r2SCAN on r2SCAN+rVV10 geometries predicts that a Si atom (in Cl4HOSi2; bonded to 3 Cl and Si) of the adsorbed product of the step O-Si(SiCl3)Cl2* + H2O → O-Si(SiCl3)Cl(OH)* + HCl (earlier: Si2Cl6 binds at O-H and loses Cl as HCl; SiCl3 = trichlorosilyl) on a-SiO2 (4.1 OH/nm²) (coverage 0.69 per nm²) (remark: one small patch, and a learned potential made the glass; the surface is metastable, as it has a lower form; the product may have lower forms) has a ground-state QTAIM charge of Si of 1.94 e, a q_Bader(Si) with the core hole (hole charge included) of 1.34 e and a ΔN_Bader of the adsorbate (core-hole state minus ground state, overestimates charge transfer) of 0.08.